compound, case, functional, distance between the arsenic and iodine atoms [Å]
gaseous AsI⁺, "doublet, cation of: arsenic monoiodide", ωB97X-D3(BJ), 2.341